Computed values

* Cu₂ZrTe₃ (space group C2/m): r2SCAN smallest first-neighbour distance of zirconium 2.760 angstrom, longest Zr bond length in the first coordination shell 3.151 angstrom
* ZrTiTe₄ (space group C2/m): rVV10 smallest first-neighbour distance of zirconium 2.912 angstrom, longest Zr bond length in the first coordination shell 2.912 angstrom